HSE06 run on wurtzite ZnO (space group P63mc), Cu on Zn's site next to F on O's site, charge +1, spin 1/2, about Cs symmetry, nucleus: Zn with 4 O at 1.96 to 2.01 Å, 3.15 Å from the atom with the most spin, mean of 2 alike (remark: the isotropic part lacks core polarization) finished: isotropic hyperfine coupling constant of ⁶⁷Zn = 0.73 MHz, axial component (A∥ − A_iso)/2 of the ⁶⁷Zn hyperfine tensor = 0.61 MHz